Simulation summary

When a complex of a tantalum dopant on a tungsten site and a hydrogen interstitial defect (Ta$_\text{W}$–H$_\text{i}$) in 2H-WSe$_{2}$ (2H stacking, cell parameters taken from experiment, defect charge 0) is calculated with DFT (r2SCAN) (remark: such values missed their lab check, which had only other elements), the initial-state chemical shift of the Se 3d binding energy with respect to the defect-free host, averaged over 4 atoms located 2.4 Å from the center of the defect is -0.14 eV, the initial-state chemical shift of the W 4f binding energy with respect to the defect-free host, averaged over 2 atoms located 2.5 Å from the center of the defect is 0.30 eV, the initial-state chemical shift of the Se 3d binding energy with respect to the defect-free host, averaged over 2 atoms located 3.3 Å from the center of the defect is 0.14 eV, the initial-state chemical shift of the Se 3d binding energy with respect to the defect-free host, averaged over 2 atoms located 3.4 Å from the center of the defect is -0.24 eV, the initial-state chemical shift of the W 4f binding energy with respect to the defect-free host, averaged over 2 atoms located 3.4 Å from the center of the defect is -0.06 eV and the initial-state chemical shift of the W 4f binding energy with respect to the defect-free host, averaged over 2 atoms located 4.2 Å from the center of the defect is -0.11 eV.